HfO₂(001) (Pbca) on orthorhombic LaBO₃(101) / r2SCAN+rVV10 / work of separation: 1.41 J/m² / shortest distance across: 2.07 Å / interface dipole: 2.11 eV
rhombohedral NiS(11-20) on cubic Cu(111) / r2SCAN+rVV10 / work of separation: 2.08 J/m² / shortest distance across: 2.29 Å
PbTiO₃/NaSbO₃ interface on LSAT(001) / a dielectric-dependent hybrid + spin-orbit coupling (remark: this method failed a lab check: barrier for electrons) / electron barrier from the first layer into the second: -0.871 eV
β-Ga₂O₃/β-AlGaO₃ interface on β-AlGaO₃(−201) / a dielectric-dependent hybrid + spin-orbit coupling (remark: this method failed a lab check: barrier for holes) / hole barrier from the first layer into the second: 0.221 eV
tetragonal ZnGeAs₂(110) covered by cubic GaAs(110) / r2SCAN+rVV10 with HSE06 band edges / valence offset (film less substrate): -0.0872 eV / conduction offset (film less substrate): 0.197 eV
F-43m BeTe(110) on Ibam SiS2(010), fit 3 / r2SCAN+rVV10 / work of separation: 0.176 J/m² / shortest distance across: 3.61 Å / interface dipole: 0.0627 eV
tetragonal ZnGa₂GeP₄ (I-4) / G0W0 with spin-orbit coupling / calculated band gap: 1.8 eV
Ge/Si0.625Ge0.375 on Si0.3125Ge0.6875(001) / HSE06 + spin-orbit coupling / electron barrier from the first layer into the second: -0.404 eV / hole barrier from the first layer into the second: 0.510 eV / calculated first layer's gap: 0.699 eV / calculated second layer's gap: 0.805 eV